{"compound": "CaO (100)/TiO2 (112) (I41/amd)", "method": "r2SCAN+rVV10 with HSE06 band edges", "valence band lineup (film measured from the substrate) [eV]": 2.60, "conduction band lineup (film measured from the substrate) [eV]": 4.32}